[rev-vdW-DF2] WOCl4 adsorption complex on clean Rh(111), coverage 1.01 per nm², intact (remark: partly dissociated, with a bond stretched by over 18%; at best metastable, as a reacted form is lower in r2SCAN+rVV10): shortest bond from adsorbate W to surface Rh = 2.47 Å